Computed values

Crystal  Symmetry  System  Functional  Result
ZrBaN2  R-3m, rhombohedral  (10-10) in-plane biaxial strain of -0.8%  DFT (PBEsol)  mean Fermi velocity ⟨v_F⟩ 2.989 10⁵ m/s; energy difference ΔE with respect to the unstrained lattice 2.425 meV/atom; average in-plane stress (tensile positive) -2.820 GPa
TiNi2Pt  P4/mmm  -  DFT (PBEsol)  mean Fermi velocity ⟨v_F⟩ 2.391 10⁵ m/s